Calculated properties

Task: estimate the ωB97X-D3(BJ) result for the gas-phase protolysis MoO(NH2)Cl3 + NH3 → MoO(NH2)2Cl2 + HCl.
Answer: newly formed Mo–N bond distance in product 1 1.91 Å, Mo-N Mayer BO (bond formed, product 1) 1.24, Hirshfeld charge of Mo in the first product 0.86 e, length of the newly formed H–Cl bond in the second product 1.28 Å and Mayer bond order of the new H-Cl bond in the second product 0.99